Ba3Al2Sn2, (100) surface slab, roughly 11 angstroms thick | HISS | work function 3.3 eV
CoPt4Cu5 in P-1, (100) surface, 8.5 Å film | vdW-DF-C09 | work function 5.1 eV
Pt4AgZn5(101) slab in P4/mmm, #123, film thickness 8.4 Å | HSE06 | work function 4.3 eV
W4Rh5Zn in P4/mmm, (101) surface, 5.4 Å film | r²SCAN | work function 4.3 eV
Ca3Pt2Au(010) slab in Cmmm, #65, film thickness 14.7 Å | optPBE-vdW | work function 2.9 eV
ScNbSi(001) slab in P4/nmm, #129, film thickness 14.6 Å | PBEsol | work function 2.8 eV
Sr2Ag(001) slab in Pnma, #62, film thickness 11.1 Å | r²SCAN | work function 2.5 eV
ordered ScTe0.5Se0.5(11-20) slab in R-3m, #166, film thickness 13.8 Å | HISS | work function 3.1 eV
SrAu4ZnIn, (100) film, about 7 Å thick | GAM | work function 4.1 eV
EuCdPb in P63mc, (11-20) surface, 10.0 Å film | HSEsol | work function 3.6 eV
Ir3Rh(111) slab in Pm-3m, #221, film thickness 17.6 Å | MS1 | work function 5.5 eV
Hf2Co2In(100) slab in P4/mbm, #127, film thickness 10.6 Å | r²SCAN | work function 3.7 eV